DFT results

## Cd2Zn3S5 (space group C2), Hg incorporated on the Zn sublattice (Hg_Zn) (site 2 of 2), 1 in 9
HSE results
remark: doubtful: it includes the strain energy of another functional's geometry
energy of substitution: 1.49 eV

## PdNiGe (space group P4/nmm), Ga incorporated on the Ni sublattice (Ga_Ni), 12.5% Ga
rev-vdW-DF2 results
density of electronic states g(E) within roughly 0.4 eV on either side of the Fermi level: 0.439 states/eV per atom